First-principles data

C9H12BrN3O4S (P-1) | r²SCAN+rVV10 | number of electrons in occupied 2p states per N atom: 3.4 | occupied N 2p band center relative to the valence band maximum: -4.82 eV | number of electrons in occupied 3p states per S atom: 1.4 | occupied S 3p band center relative to the valence band maximum: -8.29 eV | number of electrons in occupied 4p states per Br atom: 5.0 | occupied Br 4p band center relative to the valence band maximum: -2.55 eV
SmNi2B2 (C2/c) | r2SCAN | EFG tensor eigenvalue V_zz for Ni: -2.61 ×10²¹ V/m² | Ni quadrupolar asymmetry parameter η_Q: 0.57 | magnitude of the Ni quadrupole coupling constant: 10.2 MHz | max. NQR freq. (Ni): 5.37 MHz | EFG tensor eigenvalue V_zz for B: 0.82 ×10²¹ V/m² | B quadrupolar asymmetry parameter η_Q: 0.56